amorphous InGaZnO4 with an amorphous Al2O3 overlayer, added N atom (bonded to 1 O at 1.54 Å, 1 Al at 1.87 Å, 1 Ga at 2.04 Å and 1 In at 2.27 Å; 0.1 Å into the amorphous InGaZnO4 from the interface) at an O vacancy with added N (charge +1; 0.1 Å into the amorphous InGaZnO4 from the interface) in a stack / r2SCAN ΔSCF on HSE06 geometries (remark: atoms' shifts narrowly missed their lab check; one small model of the interface; includes a wider rearrangement of the stack; a final state kept from drawing electrons into an empty level) / N 1s core-level binding energy referenced to the a-InGaZnO4 VBM (calibrated against one experimental line): 397.34 eV
hydrogen interstitial (H_i) in low-density amorphous InGaZnO4, density 5.53 g/cc, Fermi level at the conduction band minimum, against ½H2 / DD-PBE0 (remark: a learned potential made the glass; not checked against measurements) / SD over samples of the formation energy at the ground-state site, q = +1: 0.14 eV / sample-to-sample standard deviation of the defect formation energy at the lowest-energy site (q = -1, only hydride configurations counted at q = -1): 0.26 eV
single gas-phase pair of neutral Ir and Hg atoms, lowest electronic state found, relative to the separate atoms / scalar-relativistic PBE0 (remark: not checked against measurements; lacks spin-orbit coupling, which matters here) / pair interaction energy at an interatomic distance of 2 Å: 3.683 eV / pair interaction energy at an interatomic distance of 2.2 Å: 0.844 eV / pair interaction energy at an interatomic distance of 2.4 Å: -0.324 eV / pair interaction energy at an interatomic distance of 2.6 Å: -0.644 eV
2H-WS2, tin dopant on a tungsten site (Sn_W) / r2SCAN+rVV10 with HSE06 band edges (remark: a lower state may be missing) / ε(0/1−) − E_v: 0.45 eV / E_c − ε(0/1−): 1.13 eV
gas-phase dissociative ionization e⁻ + TaCl4(NHtBu) → TaCl4⁺ + NHtBu + 2 e⁻ / PBE0-D3(BJ)//ωB97X-D3(BJ) (remark: not checked against measurements) / thermochemical reaction threshold ΔE(0 K): 10.53 eV
the gas-phase dissociative ionization e⁻ + SnF4(OMe2) → SnF4⁺ + Me2O + 2 e⁻ / B2GP-PLYP-D3(BJ)//ωB97X-D3(BJ) (remark: not checked against measurements) / thermochemical reaction threshold ΔE(0 K): 15.18 eV
amorphous multicomponent oxide with In, Ga and Zn cations in a mole ratio of 5:1:3, In atom (bonded to 5 O; to 6 O without the defect; 2.42 Å from the defect) at an O vacancy (charge 0; the missing O was bonded to 2 In and 2 Zn; nearest metals Zn at 1.7 Å, Zn at 1.8 Å, In at 2.4 Å, In at 2.7 Å and Zn at 2.7 Å) / DFT-r2SCAN (remark: such values missed their lab check, which had only other elements; a learned potential made the glass) / ¹¹⁵In C_Q: 234 MHz / asymmetry η_Q of the quadrupole coupling tensor: 0.54
Hf(OiPr)4 adsorbed on hydroxylated α-Al2O3(0001), with 15.3 bridging OH per nm², coverage 0.73 per nm², intact / r2SCAN+rVV10 (remark: not checked against measurements; counts from the monomer, though the vapour can be largely dimers) / adsorption energy E_ads (negative = exothermic): -2.22 eV
amorphous indium gallium oxide (3:1 In:Ga) with one O replaced by F, at an O site originally bonded to In at 2.15 Å, In at 2.16 Å, In at 2.17 Å, In at 2.21 Å / DFT-r2SCAN (remark: a learned potential made the glass; not checked against measurements; one site in one model) / energy of the oxygen vacancy filling reaction with half a molecule of F2 (defect charge 0 unfilled and +1 filled, Fermi level at the conduction band minimum, negative if favoured): -5.03 eV / energy of the oxygen vacancy filling reaction with half a molecule of F2 (defect charge +2 unfilled and +1 filled, Fermi level at the conduction band minimum, negative if favoured): -4.69 eV
gas-phase reaction Sn(NEt2)2 → SnH(NEt2) + EtN=CHMe / r2SCAN-D4//PBE0-D3(BJ) (remark: not checked against measurements) / single-step barrier height in enthalpy at 298 K: 106.0 kJ/mol
Si4O5N2 in non-crystalline form, reaction Si-O + HF → Si-F + H-O of one molecule with one Si-O bond, at one 1.64 Å bond picked for a low transition state, with the attacked Si bonded to 3 O and 1 N, and the leaving O to 2 Si at an angle of 125° to the bond / r2SCAN+rVV10 (remark: a learned potential made the glass) / change in zero-point energy on forming the prereaction complex from the gas-phase molecule and the empty glass: 0.07 eV
an adlayer of NO on Cu(111), 0.9 nm² cell / RPBE//rev-vdW-DF2 / mean energy of adsorption per adsorbed species at 14.4 nm⁻² (more negative = stronger binding, zero = unbound): -0.33 eV / mean energy of adsorption per adsorbed species at 17.7 nm⁻² (more negative = stronger binding, zero = unbound): -0.10 eV
an extra In atom in hydrogenated amorphous silicon carbonitride (SiCN:H) with 39% H, charge +2, Fermi level at mid-gap, mean over cells' lowest sites / DD-PBE0 on r2SCAN geometries (remark: not checked against measurements; the glass is a bond-switching model; charge or spin leaves the guest in some cells; the glass settled further in some cells) / insertion energy relative to an isolated In atom: 1.62 eV
amorphous HfO2 with 6.7 F per nm², ligand transfer F* + SOCl2 → Cl* + SOFCl, which hands Cl to a top Hf atom (originally bonded to 5 F and 1 O), 1.19 nm² cell / RPBE//r2SCAN+rVV10 (remark: not checked against measurements; one patch of a glass that a learned potential made; the surface is metastable, as it has a lower form) / reactant adsorption energy before reaction (negative means binding): 0.24 eV / reaction energy from the separated reactants to the separated products: 0.31 eV / ΔE_rxn (separated reactants → adsorbed products, before desorption): 0.74 eV / product desorption energy: -0.42 eV
NiAl (Pm-3m), unsupported Ø 1.15 nm nanowire with [110] axial orientation, made, 36 atoms per repeat, as Al18Ni18 / DFT-r2SCAN (remark: magnetic here, unlike the bulk, perhaps spuriously) / average change in bond distances from the unrelaxed bulk cut to the optimized geometry: -1.3 % / maximum internuclear distance across the wire: 10.5 Å
single gas-phase pair of neutral Li and Ir atoms, lowest electronic state found, spin-unrestricted / scalar-relativistic r2SCAN / net number of unpaired spins at a separation of 1.5 Å: 2 / net number of unpaired spins at a separation of 1.6 Å: 2 / net number of unpaired spins at a separation of 1.8 Å: 2 / net number of unpaired spins at a separation of 2 Å: 2
Hf0.5Zr0.5O2:(Ga,Ta) in the polar Pca2₁ phase, on 6.25% and 6.25% of cation sites respectively, stress-free, one quasi-random Hf14Zr14Ga2Ta2O64 cell / DFT-HSE06 (remark: not checked against measurements) / a-axis lattice parameter: 5.267 Å / lattice constant b: 5.016 Å / c-axis length: 5.054 Å
gaseous MoCl4⁻, anion of: molybdenum tetrachloride / ωB97M-V//ωB97X-D3(BJ) / spin multiplicity of the lowest electronic state: 4
wurtzite AlN (P63mc), Cr on Al's site, charge +1, 2 unpaired electrons, no free-carrier scattering, 1e20 defects/cm³, averaged over directions / HSE06 (partly with r2SCAN force constants) + T-matrix and Boltzmann transport (remark: the same calculation in r2SCAN missed its lab check on dopants that give free carriers; the defect's scattering is probably a little low; leaves out scattering by the defect's spin or reorientation) / 300 K lattice thermal conductivity with phonon MFPs boundary-limited to 20 nm: 31.1 W m⁻¹ K⁻¹ / 300 K lattice thermal conductivity with phonon MFPs boundary-limited to 100 nm: 70.1 W m⁻¹ K⁻¹ / 300 K lattice thermal conductivity with phonon MFPs boundary-limited to 1000 nm: 131 W m⁻¹ K⁻¹
dimerized Si(100) (2×1) with a monolayer of H, one on each dimer atom, O atom (in C5H3F6O2; bonded to C, and to Si of the surface; accepting an H bond from O) of reacted hexafluoroacetylacetone (enol) (turned into C5H3F6O2 (with H from the slab, on Si)), coverage 0.85 per nm² / r2SCAN+rVV10 (remark: other products may be lower) / r(O-C): 1.42 Å / bond length between adsorbate O and surface Si: 1.68 Å / H···acceptor distance of the hydrogen bond accepted from O: 1.82 Å / height along the surface normal, measured from the adsorbate-free slab's topmost heavy atom: 1.6 Å
pristine TiN (100) facet, C atom (bonded to 3 H and N; one of 4 alike) of intact adsorbed SiMe2(NMe2)2, coverage 0.86 per nm² / PBEsol ΔSCF on r2SCAN+rVV10 geometries (remark: its lab check passed, but had no case like this; the hole is probably overscreened in this small cell) / C 1s core-electron binding energy (CEBE) from E_F on a scale anchored to one measured line: 286.95 eV
CHCHCHCHCHO* → CCHCHCHCHO* + H* on Ni(111) / RPBE//rev-vdW-DF2 (remark: not checked against measurements) / reaction energy E_rxn, non-interacting separate adsorbates: 0.02 eV
layered hexagonal Al0.67Sc0.33N, held flat, with Ti substituted on 12.5% of cation sites and 4.17% of cation sites left vacant for charge compensation, stress-free, one quasi-random Al24Sc16Ti6N48 cell / r2SCAN+rVV10 / cell volume normalized per cation site: 22.30 Å^3 / c/a axial ratio: 1.236
amorphous InZnO_x (In/Zn = 2/1), O vacancy (charge +1; the missing O was bonded to 1 In and 3 Zn; nearest metals Zn at 1.9 Å, Zn at 2.4 Å, In at 2.4 Å, Zn at 2.5 Å and In at 3.3 Å) / LAK on r2SCAN geometries (remark: not checked against measurements; a learned potential made the glass; this form is never the stable one in HSE06) / RMS field spread σ_B of the whole In, Ga and H EPR hyperfine pattern about its center of gravity: 422.4 mT / standard deviation σ of the entire In, Ga and H hyperfine pattern in ESR after removing the nucleus with the largest contribution: 8.3 mT / normalized participation ratio of the spin density (~170-atom cell): 0.038